Calculations on the reaction AlH2(Cp)* → AlH(Cp)* + H* on Al-terminated NiAl(100) with harmonic transition-state theory on RPBE//rev-vdW-DF2 yield a log10 of the reactive uptake coefficient per gas-surface collision at T = 300 °C of 0.0.
Calculations on the splitting of surface-bound CH3CH2I into surface-bound C2H5 and I on the iridium (111) surface already carrying 1.9 cyclopentadienyl ligands per square nanometer (1.61 nm² cell) with harmonic transition-state theory on rev-vdW-DF2 (remark: this method missed its lab check on clean surfaces' barriers; the layer has a lower arrangement that the search missed; any barrier to entering the layer is left out; further bonds break past the saddle) yield a log₁₀ of the reaction probability per gas-surface collision at 300 °C, without blocking by the layer of 0.0.